First-principles data

RbBi2NbSe6 (C2/m) by DFT (r2SCAN) -> harmonic average of the effective mass of holes over crystal directions 0.649 m0
SnGeSTe (Pm), +1.5% uniaxial strain along [010] by TM -> harmonic average of the effective mass of holes over crystal directions 0.257 m0